Simulation summary

compound & symmetry & functional & volume [Å³ per atom] \\
\hline
Ni$_3$B$_4$ & Immm & DFT (r2SCAN) & 7.8 \\